DFT results

Q: What does transition-state theory on rev-vdW-DF2//r2SCAN+rVV10 give for the reaction O-MoCl4* + H2O + H2O → O-MoCl3(OH)* + HCl + H2O (co-reactant's ligand exchange; following O-H* + MoCl5 → O-MoCl4* + HCl; the grafted Mo is bonded to one O of the surface) on α-cristobalite SiO2(101) with 4.9 single silanols per nm² (1.63 nm² cell) (remark: r2SCAN+rVV10 missed its lab check on barriers; the products lie above the transition state; the saddle may be that of another motion)?
A: The log10[k(100 °C)/s⁻¹], starting from an intermediate is 3.3, the log10[k(200 °C)/s⁻¹], starting from an intermediate is 5.7, the log10[k(300 °C)/s⁻¹], starting from an intermediate is 7.2 and the log10[k(400 °C)/s⁻¹], starting from an intermediate is 8.4.

Task: estimate the transition-state theory on rev-vdW-DF2//r2SCAN+rVV10 result for the etch step (*N)2SiF2 + HF(g) + NH3(g) → (*N)SiF3 + *NH + NH3(g) (HF breaking the Si-N back bond, with NH3 as the proton's relay; once the site has reacted with 1 HF; the site also has a dative bond to *NH2) on β-Si3N4(0001) passivated by 6.0 NH2 and 6.0 NH per nm² (1.50 nm² cell) (remark: r2SCAN+rVV10 missed its lab check on barriers).
Answer: log10 of the first-order rate constant in s⁻¹ for reaction of the adsorbed reactant at 25 °C -14.2, log10 of the first-order rate constant in s⁻¹ for reaction of the adsorbed reactant at 250 °C -2.9 and log10 of the first-order rate constant in s⁻¹ for reaction of the adsorbed reactant at 600 °C 3.2

Task: estimate the transition-state theory on r2SCAN+rVV10 result for the etch step *WOCl + *Cl → WOCl2(g) (the W is an adatom, and takes Cl from the terrace) on W(110) with 3.5 Cl per nm² on its terrace (1.13 nm² cell) (remark: not checked against measurements; the products lie above the transition state).
Answer: log10[k(25 °C)/s⁻¹] for crossing the barrier -5.6, log10[k(250 °C)/s⁻¹] for crossing the barrier 2.6 and log10[k(600 °C)/s⁻¹] for crossing the barrier 6.9

Task: estimate the transition-state theory on rev-vdW-DF2//r2SCAN+rVV10 result for the reaction C(CH3)3* → H* + CH2C(CH3)2(g) (β-hydride elimination; the group's β H atom goes to a surface Ge atom that is two bonds from its site) at the two atoms of one dimer (Ge-C(CH3)3 and Ge-H) on Ge(001) 2×1 surface without co-adsorbates (2.56 nm² cell) (remark: not checked against measurements).
Answer: lg(k/s⁻¹) at 300 °C -1.3, lg(k/s⁻¹) at 400 °C 0.9 and lg(k/s⁻¹) at 500 °C 2.5

Q: What does transition-state theory on HSE06-D3(BJ)//r2SCAN+rVV10 give for the reaction SiH3Cl(g) → SiH3* + Cl* (dissociative adsorption) at two neighbouring rebonded atoms at a step's foot (bare Si and bare Si) on otherwise H-covered Si(001)-2×1 with rebonded SB steps (4.73 nm² cell) (remark: r2SCAN+rVV10 missed its lab check on barriers)?
A: The log₁₀ of the first-order rate constant for reaction from the adsorbed state, in s⁻¹, at 800 °C is 11.0 and the log₁₀ of the first-order rate constant for reaction from the adsorbed state, in s⁻¹, at 1000 °C is 11.1.

Q: What does transition-state theory on r2SCAN+rVV10 give for the reaction H* + H* → H2(g) (recombinative desorption) at two neighbouring top atoms (Ga-H and Ga-H) on H-covered GaN(0001), strained by +3.0% in its plane (H on three top atoms in four, 1.11 nm² cell) (remark: this method missed its lab check on barriers)?
A: The lg(k/s⁻¹) at 700 °C is 2.0, the lg(k/s⁻¹) at 900 °C is 4.2 and the lg(k/s⁻¹) at 1100 °C is 5.7.

Q: What does transition-state theory on r2SCAN+rVV10 give for the etch step *PtF + *F → PtF2(g) (the Pt is an adatom, and takes F from the terrace) on Pt(111) + 0.9 F nm⁻² (terrace) (1.07 nm² cell) (remark: not checked against measurements; its electronic state is in doubt; the products lie above the transition state)?
A: The log10[k(25 °C)/s⁻¹] for crossing the barrier is 7.6, the log10[k(250 °C)/s⁻¹] for crossing the barrier is 9.5 and the log10[k(600 °C)/s⁻¹] for crossing the barrier is 10.6.

Q: What does transition-state theory on ωB97M-V//r2SCAN+rVV10 with a CCSD(T) cluster correction give for the reaction Si2H6(g) → SiH3* + SiH3* (dissociative adsorption; SiH3 goes to the Si atom and SiH3 to the C atom) at the two atoms of one dimer (bare Si and bare C) on Si(001)-(2×1) with all other surface sites capped by H (2.36 nm² cell) (remark: r2SCAN+rVV10 missed its lab check on barriers)?
A: The log₁₀ of the first-order rate constant for reaction from the adsorbed state, in s⁻¹, at 800 °C is 8.8 and the log₁₀ of the first-order rate constant for reaction from the adsorbed state, in s⁻¹, at 1000 °C is 9.2.

Q: What does transition-state theory on RPBE//r2SCAN+rVV10 give for the reaction O-H* + (O)2MoF4* → (O)3MoF3* + HF (later ligand exchange; following O-H* + MoF6 → O-MoF5* + HF and then O-H* + O-MoF5* → (O)2MoF4* + HF; the grafted Mo is bonded to two O and one OH of the surface) on hydroxylated α-Al2O3(0001) with 15.3 bridging OH/nm² (1.37 nm² cell) (remark: r2SCAN+rVV10 missed its lab check on barriers; the products lie above the transition state)?
A: The lg(k/s⁻¹) at 100 °C is 6.2, the lg(k/s⁻¹) at 200 °C is 7.6, the lg(k/s⁻¹) at 300 °C is 8.6 and the lg(k/s⁻¹) at 400 °C is 9.2.

Q: What does transition-state theory on r2SCAN+rVV10 give for the reaction Mg(C5H5)2(g) + H* → MgC5H5* + C5H6(g) (exchange with a surface group; the molecule's C atom bonds to the surface group's H atom, and the rest of the molecule stays on the surface) at a surface P atom on In0.5Ga0.5P(001) 2×2 surface under H coverage (one H on each dimer, 1.28 nm² cell) (remark: not checked against measurements; one random arrangement of the alloy; the products lie above the transition state)?
A: The log₁₀ of the first-order rate constant for reaction from the adsorbed state, in s⁻¹, at 400 °C is 7.9, the log₁₀ of the first-order rate constant for reaction from the adsorbed state, in s⁻¹, at 550 °C is 8.8 and the log₁₀ of the first-order rate constant for reaction from the adsorbed state, in s⁻¹, at 700 °C is 9.5.

Task: estimate the transition-state theory on rev-vdW-DF2//r2SCAN+rVV10 result for the etch step *Cu + *F → CuF(g) (the Cu is an adatom, and takes F from the terrace) on Cu(100) + 1.0 F nm⁻² (terrace) (1.01 nm² cell) (remark: not checked against measurements; a higher saddle may lie on the way; the products lie above the transition state).
Answer: log10[k(25 °C)/s⁻¹] for crossing the barrier 9.1, log10[k(250 °C)/s⁻¹] for crossing the barrier 10.7 and log10[k(600 °C)/s⁻¹] for crossing the barrier 11.5

Task: estimate the transition-state theory on rev-vdW-DF2//r2SCAN+rVV10 result for the reaction OH* → O* + H* (ligand's decomposition on a metal; following H2O → OH* + H) on clean (111) surface of Rh (0.99 nm² cell) (remark: its electronic state is in doubt; r2SCAN+rVV10's magnetism here may be an artefact).
Answer: lg(k/s⁻¹) at 100 °C 1.7, lg(k/s⁻¹) at 200 °C 4.1, lg(k/s⁻¹) at 300 °C 5.7 and lg(k/s⁻¹) at 400 °C 6.9

Q: What does transition-state theory on r2SCAN+rVV10 give for the ligand transfer F* + Ga(NMe2)3 → NMe2* + GaF(NMe2)2, which hands NMe2 to a top Zr atom (originally bonded to 5 F and 3 O) on surface-fluorinated monoclinic ZrO2(-111) (F coverage: 18.0 atoms/nm²) (1.33 nm² cell) (remark: this method missed its lab check on barriers; a higher saddle may lie on the way; a lower path may exist; the products lie above the transition state; the starting site has a lower form; the surface is metastable, as it has a lower form)?
A: The log10 of the first-order rate constant in s⁻¹ for reaction of the adsorbed reactant at 150 °C is 5.9, the log10 of the first-order rate constant in s⁻¹ for reaction of the adsorbed reactant at 250 °C is 7.3 and the log10 of the first-order rate constant in s⁻¹ for reaction of the adsorbed reactant at 350 °C is 8.3.

Task: estimate the transition-state theory on HSE06-D3(BJ)//r2SCAN+rVV10 result for the reaction N-H* + WF6 → N-WF5* + HF (first ligand exchange) on AlN(10-10) with Al-NH2 and N-H surface groups, one on each top Al and N atom (0.93 nm² cell) (remark: r2SCAN+rVV10 missed its lab check on barriers; other bonds change too).
Answer: log₁₀ of the first-order rate constant for reaction from the adsorbed state, in s⁻¹, at 100 °C 3.0, log₁₀ of the first-order rate constant for reaction from the adsorbed state, in s⁻¹, at 200 °C 5.2, log₁₀ of the first-order rate constant for reaction from the adsorbed state, in s⁻¹, at 300 °C 6.6 and log₁₀ of the first-order rate constant for reaction from the adsorbed state, in s⁻¹, at 400 °C 7.6

Q: What does transition-state theory on ωB97M-V//r2SCAN+rVV10 give for the reaction O-H* + SiMe3Cl → O-SiMe3* + HCl (first ligand exchange) on monoclinic HfO2(-111) with hydroxyl coverages of 2.3 OH/nm² (terminal) and 2.3 OH/nm² (bridging) (1.31 nm² cell) (remark: r2SCAN+rVV10 missed its lab check on barriers; a lower path may exist; the saddle may be that of another motion)?
A: The log10[k(100 °C)/s⁻¹], starting from an intermediate is -2.0, the log10[k(200 °C)/s⁻¹], starting from an intermediate is 1.2, the log10[k(300 °C)/s⁻¹], starting from an intermediate is 3.3 and the log10[k(400 °C)/s⁻¹], starting from an intermediate is 4.7.

Task: estimate the transition-state theory on HSE06-D3(BJ)//r2SCAN+rVV10 result for the reaction H* + H* → H2(g) (recombinative desorption) at two neighbouring top atoms (Sc-H and Ga-H) on H-terminated GaN(0001) (H on three top atoms in four, 1.05 nm² cell) (remark: r2SCAN+rVV10 missed its lab check on barriers).
Answer: lg(k/s⁻¹) at 700 °C 7.0, lg(k/s⁻¹) at 900 °C 8.0 and lg(k/s⁻¹) at 1100 °C 8.8

Q: What does transition-state theory on rev-vdW-DF2//r2SCAN+rVV10 give for the reaction SnH4(g) → SnH3* + H* (dissociative adsorption) at the two atoms of one dimer (bare Ge and bare Ge) on Si(001)-(2×1) with all other surface sites capped by H (2.36 nm² cell) (remark: r2SCAN+rVV10 missed its lab check on barriers)?
A: The log₁₀ of the first-order rate constant for reaction from the adsorbed state, in s⁻¹, at 800 °C is 11.3 and the log₁₀ of the first-order rate constant for reaction from the adsorbed state, in s⁻¹, at 1000 °C is 11.4.

Q: What does transition-state theory on HSE06-D3(BJ)//r2SCAN+rVV10 with a ωB97M-V cluster correction give for the reaction Cl(g) + H* → HCl(g) (abstraction by a radical) at a surface Si atom at a step's edge on H-terminated Si(001)-(2×1) with nonrebonded SB steps (4.73 nm² cell) (remark: r2SCAN+rVV10 missed its lab check on barriers; a barrierless path may exist; an electron probably moves on adsorption; other bonds change too; the surface has already gained unpaired spins)?
A: The log₁₀ of the first-order rate constant for reaction from the adsorbed state, in s⁻¹, at 400 °C is 5.0, the log₁₀ of the first-order rate constant for reaction from the adsorbed state, in s⁻¹, at 600 °C is 7.1, the log₁₀ of the first-order rate constant for reaction from the adsorbed state, in s⁻¹, at 800 °C is 8.4 and the log₁₀ of the first-order rate constant for reaction from the adsorbed state, in s⁻¹, at 1000 °C is 9.3.

Q: What does transition-state theory on rev-vdW-DF2//r2SCAN+rVV10 give for the reaction MoO2Cl* → MoO2* + Cl* (further dissociation; following MoO2Cl2 → MoO2Cl* + Cl*; the grafted Mo is bonded to two O of the surface) on bare anatase TiO2(101) (1.16 nm² cell) (remark: not checked against measurements)?
A: The lg(k/s⁻¹) at 100 °C is -1.1, the lg(k/s⁻¹) at 200 °C is 1.6, the lg(k/s⁻¹) at 300 °C is 3.5 and the lg(k/s⁻¹) at 400 °C is 4.7.

Q: What does transition-state theory on rev-vdW-DF2//r2SCAN+rVV10 give for the reaction O-H* + TaCl5 → O-TaCl4* + HCl (first ligand exchange) on amorphous Ta2O5 with 4.7 OH/nm² (1.27 nm² cell) (remark: r2SCAN+rVV10 missed its lab check on barriers; one patch of a glass that a learned potential made; other bonds change too; the products lie above the transition state)?
A: The log₁₀ of the first-order rate constant for reaction from the adsorbed state, in s⁻¹, at 100 °C is 8.7, the log₁₀ of the first-order rate constant for reaction from the adsorbed state, in s⁻¹, at 200 °C is 9.8, the log₁₀ of the first-order rate constant for reaction from the adsorbed state, in s⁻¹, at 300 °C is 10.4 and the log₁₀ of the first-order rate constant for reaction from the adsorbed state, in s⁻¹, at 400 °C is 10.9.

Q: What does transition-state theory on RPBE//r2SCAN+rVV10 give for the reaction CoCp(CO)2 → Co(C5H5)(CO)* + CO* (dissociative adsorption) on clean (110) surface of Mo (1.12 nm² cell) (remark: r2SCAN+rVV10 missed its lab check on barriers)?
A: The log₁₀ of the first-order rate constant for reaction from the adsorbed state, in s⁻¹, at 100 °C is 11.7 and the log₁₀ of the first-order rate constant for reaction from the adsorbed state, in s⁻¹, at 200 °C is 12.0.

Task: estimate the transition-state theory on RPBE//r2SCAN+rVV10 result for the reaction P (second layer) + Ge (top layer) → P (top layer) + Ge (second layer) (direct exchange between the top two layers; the two bonded atoms swap places directly, with no adatom or vacancy to help) on clean Ge(001)-(2×1) (2.56 nm² cell) (remark: not checked against measurements; its electronic state is in doubt).
Answer: log10[k(300 °C)/s⁻¹], starting from an intermediate 2.1, log10[k(400 °C)/s⁻¹], starting from an intermediate 3.8 and log10[k(500 °C)/s⁻¹], starting from an intermediate 5.0

Q: What does transition-state theory on rev-vdW-DF2//r2SCAN+rVV10 give for the reaction O-GaMe2* + N2O → O-GaMe(OMe)* + N2 (oxidant's insertion; following O-H* + GaMe3 → O-GaMe2* + CH4; the grafted Ga is bonded to one O and one OH of the surface) on hydroxylated β-Ga2O3(010) with 5.8 terminal and 5.8 bridging OH/nm² (1.37 nm² cell) (remark: not checked against measurements)?
A: The log₁₀ of the first-order rate constant for reaction from the adsorbed state, in s⁻¹, at 300 °C is -3.7 and the log₁₀ of the first-order rate constant for reaction from the adsorbed state, in s⁻¹, at 400 °C is -1.2.

Task: estimate the transition-state theory on RPBE//r2SCAN+rVV10 result for the reaction 2 N (adatoms) → N2(g) (desorption of a group V dimer) at two adatoms in neighbouring hollows (bare N and bare N) on clean InN(0001) with N adatoms (not counting the cost of moving one adatom there from the 2×2 pattern, 1.30 nm² cell) (remark: not checked against measurements; a spin crossing wasn't calculated).
Answer: lg(k/s⁻¹) at 400 °C 1.0, lg(k/s⁻¹) at 550 °C 3.3 and lg(k/s⁻¹) at 700 °C 5.0